formula; system; theory; remark; percentage change from bulk in the separation of cation layers 7 and 8 (labelled from the surface whose vacuum level is higher) [%]
m-Hf0.5Zr0.5O2 (011) slab in vacuum (P21/c, 8 cation layers); alternating Hf/Zr layers, coverage of 3 NH3 per 38 Å² surface cell on each side; r2SCAN+rVV10; "not checked against measurements; sensitive to the arrangement of H"; -2.6